First-principles data

one-shot HSE06 on r2SCAN+rVV10 orbitals and geometries gives a free-standing (110) slab of polar orthorhombic (Pca21) ZrO₂ with 8 cation layers (c as the polar axis, uptake of 1 H₂O per surface in a 37 Å² cell) (remark: the same calculation in r2SCAN+rVV10 missed its lab check) an E_surf (mean of both faces, relative to the crystal and free H2O at 0 K) of 0.68 J m⁻² and a reaction energy per H₂O taken up by the bare film (negative if exothermic) of -1.985 eV.
r2SCAN on r2SCAN+rVV10 geometries gives a free-standing (110) slab of polar orthorhombic (Pca21) HfO₂ with 8 cation layers (36 Å² surface cell with 3 O chemisorbed on each side in a peroxide configuration, polar along [001]) (remark: not checked against measurements) an E_surf (mean of both faces, relative to the crystal and free O2 at 0 K) of 2.43 J m⁻², a ΔE vs. bulk m-phase (P21/c) and free O₂ at 0 K of 754.5 meV per cation, an E_rel of the parent crystal (reference: bulk monoclinic P21/c) of 61.7 meV per cation, a peroxide formation energy per added O, referenced to the clean slab and O₂ (negative = exothermic) of 0.464 eV and an absolute electrostatic potential energy difference between the vacuum regions on either side of the slab of 0.45 eV.
LDA on r2SCAN+rVV10 geometries gives a free-standing (011) film of 8 cation layers cut from polar orthorhombic (Pca21) Hf0.5Zr0.5O2 (polar axis c, Hf and Zr in alternate planes, with 1 × (F⁻ added on the positive face and O replaced by F on the negative face) per 37 Å² cell) (remark: not checked against measurements) an E_surf (mean of both faces, relative to the crystal and free HF and H2O at 0 K) of 1.07 J m⁻², an energy measured from bulk monoclinic (P21/c) and reservoirs of free HF and H₂O at 0 K of 357.6 meV per cation, an E_rel of the parent crystal (reference: bulk monoclinic P21/c) of 43.3 meV per cation and a vacuum level difference between the polar faces (positive minus negative) of 1.87 eV.
r2SCAN+rVV10 gives a freestanding rutile-type SnO₂ (P42/mnm) nanosheet with (001) faces and a thickness of 10 cation layers (zero adsorbate coverage) (remark: not checked against measurements) an E_surf (mean of both faces) of 2.35 J m⁻², a relative energy E_rel (bulk P42/mnm rutile = 0) of 660.1 meV per cation and an absolute electrostatic potential energy difference between the vacuum regions on either side of the slab of 0.00 eV.